Computed values

A gain peak (mostly the O-C stretch of CH3 bonded to O; the higher in wavenumber of 2 such) in the infrared difference spectrum (after less before, reacting groups only, field normal to the surface, 20 cm-1 line width) of the step O-H* + Si(nPr)(OMe)3 → O-Si(OMe)3* + C3H8 on a-SiO₂ surface at a coverage of 4.1 OH/nm² (cell area 1.5 nm²) was studied in r2SCAN+rVV10 (remark: not checked against measurements; one small patch, and a learned potential made the glass; the product may have lower forms), where its IR intensity gained per cell (single-line equivalent at equal height) equals 80 km/mol.